DFT results

r2SCAN shifted to the HSE06 gap predicts that SrCaCoN2 in C2/m has an index of refraction along b at a wavelength of 589 nm of 2.53, a principal index of refraction at λ = 589 nm with vibration direction 15° from c of 2.72 and a refractive index n at 52° from [100] (λ = 589 nm) of 3.27. r2SCAN+rVV10 shifted to the HSE06 gap predicts that monoclinic C4H16Cl4N2O2Pd in P2_1/c, #14 has an index of refraction along b at a wavelength of 589 nm of 1.69, a refractive index n at 29° from [100] (λ = 589 nm) of 1.77 and a principal index of refraction at λ = 589 nm with vibration direction 51° from c of 1.79. r2SCAN shifted to the HSE06 gap predicts that Ga2Al2Sb2O9 in Pbam has a refractive index along the a axis at 589 nm of 1.98, an index of refraction along b at a wavelength of 589 nm of 2.01 and a refractive index n in the crystallographic c direction at λ = 589 nm of 1.99. r2SCAN+rVV10 shifted to the HSE06 gap gives C14H10MnN6Ni in C2/m an index of refraction along b at a wavelength of 589 nm of 1.70, a 589 nm index of refraction with vibration direction approximately normal to (100) of 1.73 and a principal index of refraction at λ = 589 nm with vibration direction 8° from c of 1.89.